First-principles data

Crystal  Space group  Case  Theory  Remark  Defect formation enthalpy ΔHf [eV]
cubic Cu5La  #216  neutral interstitial hydrogen, supercell size: 24 atoms, chemical potential limit: La-rich  DFT (PBEsol)  -  -0.16
Sc4InGaN6  Pmm2  neutral N vacancy (site 5 of 6), 24-atom cell, from the pure elements  MS1  -  3.15
ScHf3Te8  C2/m  neutral Sc interstitial, 24-atom cell, from the pure elements  MS-PBEl  doubtful: it includes the strain energy of another functional's geometry  -2.46
orthorhombic ordered Hf0.5Zr0.5N  #59  neutral hafnium vacancy defect, 32-atom supercell, elemental reference states  vdW-DF2  doubtful: it includes the strain energy of another functional's geometry  2.62
LaH2Cl  -  neutral La vacancy in a sheet, 72-atom cell, from the pure elements  DFT (r2SCAN)  doubtful: the cell's symmetry or starting geometry may have kept it from a lower structure  9.64
orthorhombic Al3Cu2NiIr2  #35  neutral copper vacancy defect, 32-atom supercell, elemental reference states  hybrid DFT (HSE06)  doubtful: it includes the strain energy of another functional's geometry  1.07
trigonal Zn2CdMgSe4  #156  neutral zinc self-interstitial, 32-atom supercell, elemental reference states  optB88-vdW  doubtful: it includes the strain energy of another functional's geometry  1.90
triclinic ordered Sn0.1Ge0.2Si0.7  #1  neutral germanium vacancy defect (site 2 of 2), 30-atom supercell, elemental reference states  SevenNet-0 (machine-learned potential)  -  1.85
La4BiAs2Se  P2/m  neutral As-on-Se antisite, 32-atom cell, from the pure elements  r²SCAN+D3(BJ)  -  1.06
tetragonal Sc4CSb2  #139  neutral scandium vacancy defect (14-fold site), 35-atom supercell, elemental reference states  hybrid DFT (HSE06)  doubtful: it includes the strain energy of another functional's geometry  1.66
orthorhombic BiBa4I5  #71  neutral barium vacancy defect (6-fold site), 30-atom supercell, elemental reference states  MACE-MPA-0 (machine-learned potential)  -  2.94
quadruple perovskite V4Cu3AgO12  -  neutral silver antisite on the vanadium site, 40-atom supercell, elemental reference states  DFT (r2SCAN)  -  8.16
tetragonal NiMoSrP2  #119  neutral molybdenum antisite on the nickel site, 25-atom supercell, elemental reference states  DFT (r2SCAN)  -  1.14
tetragonal CrRb2F5  #123  neutral chromium vacancy defect, 32-atom supercell, elemental reference states  hybrid DFT (HSE06)  doubtful: it includes the strain energy of another functional's geometry  12.81
trigonal PtHf3Se8  #164  neutral platinum antisite on the selenium site (site 4 of 4), 48-atom supercell, elemental reference states  r²SCAN+D3(BJ)+SOC  doubtful: it includes the strain energy of another functional's geometry  2.12
tetragonal Al2Zn4Ca  #139  neutral calcium vacancy defect, 28-atom supercell, elemental reference states  hybrid DFT (HSE06)  doubtful: it includes the strain energy of another functional's geometry  1.15
cubic RhMoNbTa  #216  neutral rhodium vacancy defect, 32-atom supercell, elemental reference states  PET-MAD-S 1.6 (machine-learned potential)  -  2.77
SrNi2As2O8  R-3  neutral Ni vacancy, 52-atom cell, from the pure elements  DFT (r2SCAN)  -  4.18
trigonal Al3FeLa3Si2  #157  neutral aluminum vacancy defect, 27-atom supercell, elemental reference states  hybrid DFT (HSE06)  doubtful: it includes the strain energy of another functional's geometry  -1.99
Sc4AgZn5  P4/mmm  neutral H interstitial, 40-atom cell, from the pure elements  PET-OMAD-S (machine-learned potential)  -  -0.28
W3Cr2N5  P-6m2  neutral N vacancy (next to 6 W), 40-atom cell, from the pure elements  DFT (PBEsol)  -  0.35
Pb3SSe2  P-1  neutral Pb vacancy (site 3 of 4), 24-atom cell, from the pure elements  r²SCAN+SOC  doubtful: it includes the strain energy of another functional's geometry  2.12
monoclinic ordered Sn0.5Ge0.25Si0.25  #8  neutral germanium antisite on the silicon site (site 1 of 3), 24-atom supercell, elemental reference states  DFT (r2SCAN)  -  -0.17
hexagonal Sn2CuCo  #187  neutral tin antisite on the copper site, 32-atom supercell, elemental reference states  r²SCAN+rVV10  -  1.01